{"formula": "(100) monoclinic Bi4As3S surface", "sg": "Pm", "case": "terminated by 2 As over 2 Bi and, on the other side, terminated by 2 Bi over S", "xc": "r2SCAN+rVV10", "γ_avg [J/m2]": 0.44, "mean direction-averaged surface stress (tensile positive) [N/m]": 2.3}
{"formula": "(001) tetragonal Ga7InSr2 surface", "sg": "P-4m2", "case": "terminated by Sr over Ga and 2 Ga and, on the other side, terminated by Ga over InGa", "xc": "r2SCAN meta-GGA", "γ_avg [J/m2]": 1.00, "mean direction-averaged surface stress (tensile positive) [N/m]": 0.6}
{"formula": "SrPd5", "sg": "P6/mmm", "case": "(0001) surface, ending in SrPd2 over 3 Pd and, on the other side, ending in 3 Pd over SrPd2", "xc": "r2SCAN meta-GGA", "γ_avg [J/m2]": 1.46, "mean direction-averaged surface stress (tensile positive) [N/m]": 1.1}
{"formula": "(110) monoclinic InAgSeS surface", "sg": "Cc", "case": "terminated by Ag over Se and, on the other side, terminated by Se over In", "xc": "r2SCAN+rVV10", "γ_avg [J/m2]": 0.49, "mean direction-averaged surface stress (tensile positive) [N/m]": 0.2}
{"formula": "(101) monoclinic In3AsP2 surface", "sg": "Cc", "case": "terminated by In3AsP2 over In3AsP2", "xc": "r2SCAN+rVV10", "γ_avg [J/m2]": 0.79, "mean direction-averaged surface stress (tensile positive) [N/m]": 0.5}
{"formula": "(110) tetragonal In4Ba9 surface", "sg": "I4/m", "case": "terminated by Ba over In", "xc": "r2SCAN meta-GGA", "γ_avg [J/m2]": 0.45, "mean direction-averaged surface stress (tensile positive) [N/m]": 0.1}
{"formula": "(101) tetragonal Al2CuAgTe4 surface", "sg": "I-4", "case": "terminated by Te over Al and, on the other side, terminated by Cu over Te", "xc": "r2SCAN+rVV10", "γ_avg [J/m2]": 0.49, "mean direction-averaged surface stress (tensile positive) [N/m]": 0.2}
{"formula": "(101) tetragonal InMg2SrGe surface", "sg": "I4mm", "case": "terminated by a half layer of Sr over Mg", "xc": "r2SCAN meta-GGA", "γ_avg [J/m2]": 0.84, "mean direction-averaged surface stress (tensile positive) [N/m]": 0.3}